{"formula": "HgCr2O7", "sg": "R-3c", "xc": "PBEsol, on the structure from r²SCAN+U", "PBEsol high-frequency dielectric constant": 4.1}
{"formula": "Tl3WO3F3", "sg": "P21", "xc": "PBEsol, on the structure from r²SCAN+rVV10", "PBEsol high-frequency dielectric constant": 4.36}
{"formula": "LuAlO3", "sg": "Pnma", "xc": "PBEsol, on the structure from r²SCAN", "PBEsol high-frequency dielectric constant": 4.14}